First-principles data

BeCu2SiS4 (#121)
functional: EV93
relative permittivity ε_r (electronic contribution, averaged over directions): 6.712
zero-frequency electronic refractive index (directional average): 2.591

CsK3NaH5 (#8)
functional: r2SCAN meta-GGA
relative permittivity ε_r (electronic contribution, averaged over directions): 2.733
zero-frequency electronic refractive index (directional average): 1.653

BaCaBeN2 (#63)
functional: DFT (PBEsol)
remark: doubtful
relative permittivity ε_r (electronic contribution, averaged over directions): 6.332
zero-frequency electronic refractive index (directional average): 2.516

Zn4SeS3F4 (#1)
functional: r2SCAN meta-GGA
relative permittivity ε_r (electronic contribution, averaged over directions): 3.361
zero-frequency electronic refractive index (directional average): 1.833

Sr2HfPtO6 (C2/m), -1.5% biaxial strain in the (001) plane
functional: GAM
relative permittivity ε_r (electronic contribution, averaged over directions): 5.506
zero-frequency electronic refractive index (directional average): 2.346

Zn2SiO4-III (#62), +1% (010) biaxial strain, out-of-plane dimension fixed
functional: r²SCAN+D3(BJ)-ATM
relative permittivity ε_r (electronic contribution, averaged over directions): 2.984
zero-frequency electronic refractive index (directional average): 1.727
expt.: unstrained Zn2SiO4 (willemite, R-3): refractive index = 1.691 (at 589 nm)

RbBeCl3 (#36)
functional: DFT (PBEsol)
relative permittivity ε_r (electronic contribution, averaged over directions): 2.557
zero-frequency electronic refractive index (directional average): 1.599

monoclinic Cu2SiS3 (#9), +3% (001) biaxial strain, out-of-plane dimension fixed
functional: DFT (PBEsol)
remark: doubtful
relative permittivity ε_r (electronic contribution, averaged over directions): 9.388
zero-frequency electronic refractive index (directional average): 3.064

Cs2BaSrAsSb (Pmm2)
functional: DFT (PBEsol)
remark: doubtful
relative permittivity ε_r (electronic contribution, averaged over directions): 6.717
zero-frequency electronic refractive index (directional average): 2.592

PSeCl (P3m1)
functional: DFT-LDA
remark: doubtful
relative permittivity ε_r (electronic contribution, averaged over directions): 13.43
zero-frequency electronic refractive index (directional average): 3.665

NaLiRaSnSe4 (I-4)
functional: r2SCAN meta-GGA
relative permittivity ε_r (electronic contribution, averaged over directions): 4.970
zero-frequency electronic refractive index (directional average): 2.229
birefringence (n_e − n_o): -0.008

InGa2Al3As6 (#156)
functional: GAM
remark: doubtful
relative permittivity ε_r (electronic contribution, averaged over directions): 10.80
zero-frequency electronic refractive index (directional average): 3.286

BeZnS2 (#8)
functional: r2SCAN meta-GGA
relative permittivity ε_r (electronic contribution, averaged over directions): 5.219
zero-frequency electronic refractive index (directional average): 2.284

MgCdHgZnSe4 (#6)
functional: HLE16
relative permittivity ε_r (electronic contribution, averaged over directions): 5.346
zero-frequency electronic refractive index (directional average): 2.312

Te3SeO12 (P2)
functional: DFT (PBEsol)
remark: doubtful
relative permittivity ε_r (electronic contribution, averaged over directions): 4.490
zero-frequency electronic refractive index (directional average): 2.119

Ga3BP4 (R3m)
functional: EV93
remark: doubtful
relative permittivity ε_r (electronic contribution, averaged over directions): 9.577
zero-frequency electronic refractive index (directional average): 3.095